{"formula": "loss of one H atom from adsorbed CH3CH2OH to the Rh(111) surface, leaving CH2CH2OH* and H*, at a fluorine precoverage of 9.9 atoms per nm²", "case": "A = 1.01 nm²", "xc": "harmonic transition-state theory on RPBE//rev-vdW-DF2", "log10 of the forward rate constant in s⁻¹ (200 °C)": -2.1, "log10 of the forward rate constant in s⁻¹ (300 °C)": 0.3, "log10 of the forward rate constant in s⁻¹ (400 °C)": 2.0, "log10 of the backward rate constant in s⁻¹ (300 °C, per site at unit coverages)": 10.3}